Simulation summary

formula & symmetry & system & functional & result \\
\hline
Ba2CaReO6 & I4/m & (100) surface, 11.8 Å film & r2SCAN meta-GGA & surface energy 1.1 J/m2 \\
YbIn3 & - & (111) film, about 8 Å thick, with Sn for the outermost In & MS-B86bl & work function 3.8 eV \\